When phosphorus on the carbon sublattice at the C core of a basal 30° Shockley partial in SiC [P6$_3$mc] (4H polytype, Burgers vector 1/3⟨1-100⟩, line along ⟨11-20⟩, glide plane (0001), core structure: glide set, with its core atoms paired along the line, one defect per 12.3 Å of line) is calculated with r2SCAN (remark: this method missed its lab check in Si), the dislocation binding energy for a Fermi level 0.44 eV above the valence band maximum, positive if attractive is 1.29 eV and the dislocation binding energy for a Fermi level 1.85 eV above the valence band maximum, positive if attractive is 1.65 eV. When S_P substitutional defect at a 90° Shockley partial with P core in InP [F$\bar{4}$3m] (Burgers vector 1/6⟨112⟩, line along ⟨110⟩, glide plane (111), core structure: glide set, with the double-period reconstruction, one defect per 16.7 Å of line) is calculated with dielectric-dependent r2SCAN hybrid on r2SCAN geometries (remark: the same calculation in r2SCAN missed its lab check in Si; only the best place tried, as it's hardly bound or is repelled; includes the potential of a charged line, which depends on the cell), the dislocation binding energy of the defect with charge +1, positive if attractive is -0.01 eV. When Te_Sb substitutional defect at a 30° Shockley partial with Ga core in GaSb [F$\bar{4}$3m] (Burgers vector 1/6⟨112⟩, line along ⟨110⟩, glide plane (111), core structure: glide set, with its core atoms paired along the line, one defect per 17.3 Å of line) is calculated with HSE06 on r2SCAN geometries (remark: the same calculation in r2SCAN missed its lab check in Si; includes the potential of a charged line, which depends on the cell; an electronic state is unsure), the dislocation binding energy of the defect with charge +1, positive if attractive is 0.30 eV. When Sn_Ga substitutional defect at a 90° Shockley partial with As core in GaAs [F$\bar{4}$3m] (Burgers vector 1/6⟨112⟩, line along ⟨110⟩, glide plane (111), core structure: glide set, with the double-period reconstruction, one defect per 16.0 Å of line) is calculated with HSE06 on r2SCAN geometries (remark: the same calculation in r2SCAN missed its lab check in Si; includes the potential of a charged line, which depends on the cell), the defect–dislocation binding energy at midgap E$_F$, q = -1 at the core and q = +1 in the bulk, positive for attraction is -0.08 eV and the dislocation binding energy of the defect with charge +1, positive if attractive is -0.12 eV. When Zn substituting for Ga at a mixed (a+c) threading dislocation in GaN [P6$_3$mc] (b = 1/3⟨11-23⟩, line direction [0001], slip plane (1$\bar{1}$00), lowest-energy core found, one defect every 10.4 Å along the line) is calculated with dielectric-dependent r2SCAN hybrid on r2SCAN geometries (remark: the same calculation in r2SCAN missed its lab check in Si; may not be converged with the cell's size), the dislocation binding energy of the defect with charge -1, positive if attractive is 0.78 eV. We ran r2SCAN on interstitial lithium at the 90° Shockley partial with an phosphorus core in GaP [F$\bar{4}$3m] (Burgers vector 1/6⟨112⟩, line along ⟨110⟩, glide plane (111), core structure: glide set, with the double-period reconstruction, one defect per 15.4 Å of line) (remark: this method missed its lab check in Si; includes the potential of a charged line, which depends on the cell) and found that its dislocation binding energy for a Fermi level 0.45 eV above the valence band maximum, positive if attractive is -0.05 eV and its dislocation binding energy for a Fermi level 1.15 eV above the valence band maximum, positive if attractive is 1.33 eV. We ran HSE06 on r2SCAN geometries on V_Te at the Cd core of the 30° Shockley partial dislocation in CdTe [F$\bar{4}$3m] (Burgers vector 1/6⟨112⟩, line along ⟨110⟩, glide plane (111), core structure: glide set, unreconstructed, one defect per 18.5 Å of line) (remark: the same calculation in r2SCAN missed its lab check in Si) and found that its dislocation binding energy for a Fermi level 0.38 eV above the valence band maximum, positive if attractive is -0.38 eV and its dislocation binding energy for a Fermi level 1.46 eV above the valence band maximum, positive if attractive is 0.97 eV. We ran HSE06 on r2SCAN geometries on Cu_Al substitutional defect at a 30° Shockley partial with Al core in AlP [F$\bar{4}$3m] (Burgers vector 1/6⟨112⟩, line along ⟨110⟩, glide plane (111), core structure: glide set, with its core atoms paired along the line, one defect per 15.5 Å of line) (remark: the same calculation in r2SCAN missed its lab check in Si) and found that its E$_{bind}$ to the dislocation, positive when bound, E$_F$ at 55% of E$_g$ from the valence band maximum, q$_{core}$ = 0 and q$_{bulk}$ = -1 is 2.07 eV and its dislocation binding energy of the defect with charge 0, positive if attractive is 2.69 eV. When Pt-site Ti impurity at the edge dislocation (b = 1/2⟨110⟩) in Pt [Fm$\bar{3}$m] (dislocation with b = 1/2⟨110⟩ lying along ⟨112⟩ in the (111) slip plane, defect–image distance 9.6 Å along the line) is calculated with RPBE on PBEsol geometries (remark: the same calculation in r2SCAN missed its lab check in other metals; only the best place tried, as it's hardly bound or is repelled), the defect–dislocation binding energy, positive for attraction is -0.05 eV. When Fe_Si at the 60° perfect dislocation in Si [Fd$\bar{3}$m] (Burgers vector 1/2⟨110⟩, line along ⟨110⟩, glide plane (111), core structure: glide set, with a 5/7 ring and its core atoms paired along the line, one defect per 15.4 Å of line) is calculated with HSE06 on r2SCAN geometries (remark: the same calculation in r2SCAN missed its lab check), the defect–dislocation binding energy at midgap E$_F$, q = 0 at the core and q = -1 in the bulk, positive for attraction is 1.44 eV and the dislocation binding energy of the defect with charge 0, positive if attractive is 1.61 eV. When Cl_i at the 71° mixed 1/2⟨111⟩ dislocation in Ta [Im$\bar{3}$m] (dislocation with b = 1/2⟨111⟩ lying along ⟨111⟩ in the (110) slip plane, defect–image distance 8.5 Å along the line) is calculated with RPBE on PBEsol geometries (remark: the same calculation in r2SCAN missed its lab check), the defect–dislocation binding energy, positive for attraction is 1.45 eV. When Bi on Ge's site at the perfect screw dislocation in Ge [Fd-3m] (Burgers vector 1/2⟨110⟩, line along ⟨110⟩, core structure: glide set, reconstructed with a double period, one defect per 16.1 Å of line) is calculated with r2SCAN (remark: this method missed its lab check in Si; the clean core has a lower form, which was corrected for; the clean dislocation would itself be charged), the E$_{bind}$ to the dislocation, positive when bound, E$_F$ at 48% of E$_g$ from the valence band maximum, q$_{core}$ = 0 and q$_{bulk}$ = +1 is 0.44 eV. We ran r2SCAN on As on Al's site at the As core of the perfect 60° dislocation in AlAs [F-43m] (Burgers vector 1/2⟨110⟩, line along ⟨110⟩, glide plane (111), core structure: glide set, with a 5/7 ring and a single period, one defect per 16.1 Å of line) (remark: this method missed its lab check in Si; includes the potential of a charged line, which depends on the cell) and found that its defect–dislocation binding energy at midgap E$_F$, q = +2 at the core and q = +1 in the bulk, positive for attraction is 0.67 eV, its dislocation binding energy of the defect with charge +2, positive if attractive is 1.18 eV and its dislocation binding energy of the defect with charge +1, positive if attractive is 0.75 eV. When substitutional Zr (Al site) at the 1/2⟨110⟩ dislocation of 60° character in Al [Fm$\bar{3}$m] (dislocation with b = 1/2⟨110⟩ lying along ⟨110⟩ in the (111) slip plane, defect–image distance 8.5 Å along the line) is calculated with r2SCAN on PBEsol geometries (remark: this method missed its lab check), the defect–dislocation binding energy, positive for attraction is 0.37 eV. When Sb_Al substitutional defect at a 30° Shockley partial with Al core in AlSb [F$\bar{4}$3m] (Burgers vector 1/6⟨112⟩, line along ⟨110⟩, glide plane (111), core structure: glide set, with its core atoms paired along the line, one defect per 17.5 Å of line) is calculated with dielectric-dependent r2SCAN hybrid on r2SCAN geometries (remark: the same calculation in r2SCAN missed its lab check in Si; includes the potential of a charged line, which depends on the cell), the dislocation binding energy of the defect with charge +1, positive if attractive is 1.15 eV. When Ti_C at a Lomer edge dislocation in C [Fd$\bar{3}$m] (Burgers vector 1/2⟨110⟩, line along ⟨110⟩, glide plane (001), core structure: 5/7 ring, one defect per 10.1 Å of line) is calculated with HSE06 on r2SCAN geometries (remark: the same calculation in r2SCAN missed its lab check in Si; the crystal between the cell's cores is strongly sheared), the dislocation binding energy for a Fermi level 0.03 eV above the valence band maximum, positive if attractive is 7.02 eV and the dislocation binding energy for a Fermi level 4.49 eV above the valence band maximum, positive if attractive is 8.74 eV. We ran r2SCAN on P on S's site at the Zn core of the 30° Shockley partial in ZnS [F-43m] (Burgers vector 1/6⟨112⟩, line along ⟨110⟩, glide plane (111), core structure: glide set, unreconstructed, one defect per 15.2 Å of line) (remark: this method missed its lab check in Si; includes the potential of a charged line, which depends on the cell) and found that its dislocation binding energy for a Fermi level 0.99 eV above the valence band maximum, positive if attractive is 0.84 eV and its dislocation binding energy for a Fermi level 1.88 eV above the valence band maximum, positive if attractive is 0.84 eV. We ran HSE06 on r2SCAN geometries on interstitial hydrogen at an a-type threading edge dislocation (TED) in AlN [P6$_3$mc] (Burgers vector 1/3⟨11-20⟩, line along [0001], glide plane (1-100), core structure: 4 ring, one defect per 10.0 Å of line) (remark: the same calculation in r2SCAN missed its lab check in Si; the clean core has a lower form, which was corrected for; the core shifts or is rebuilt, so it depends on the defects' spacing) and found that its dislocation binding energy for a Fermi level 0.5 eV above the valence band maximum, positive if attractive is 2.22 eV and its dislocation binding energy for a Fermi level 3.72 eV above the valence band maximum, positive if attractive is 2.78 eV.